First-principles data

formula & case & method & remark & apparent activation energy along the proposed path, relative to the reactant in the gas phase [eV] \\
\hline
reaction AlH$_{3}$(N(CH$_{3}$)$_{3}$)* → AlH$_{3}$* + N(CH$_{3}$)$_{3}$* on Mo(110) precovered with 5.3 I per nm² & surface cell area 1.12 nm² & r2SCAN+rVV10//rev-vdW-DF2 & the same calculation in rev-vdW-DF2 missed its lab check on clean surfaces' barriers; the layer rearranges into a higher form than its reference, and a lower one may exist; no saddle, and the path may rise further & -0.98 \\